InGaZnO4 (R3m) with [B_In] = 7.7×10²⁰ cm⁻³ (6.25% of all In sites), crystal with Ga and Zn in separate layers, periodic array of neutral dopants, at the undoped r2SCAN lattice, a competing form, site symmetry m | r²SCAN (remark: not checked against measurements) | total energy relative to the favored structure with 3m site symmetry 0.28 eV | average first-shell distance around boron 2.291 Å | shortest nearest-neighbour bond length at the boron atom 1.391 Å | longest B nearest-neighbor bond length 3.242 Å | off-centre displacement of boron 1.11 Å